| Crystal | Symmetry | Case | Method | Seebeck coefficient α for a doping density of 1e+18/cm³ at 900 K [μV K⁻¹] | Seebeck coefficient α for a doping density of 1e+19/cm³ at 900 K [μV K⁻¹] | Seebeck coefficient α for a doping density of 1e+20/cm³ at 900 K [μV K⁻¹] |
|---|---|---|---|---|---|---|
| KMgP | P4/nmm | conduction electrons | r2SCAN+SOC | -497 | -307 | -170 |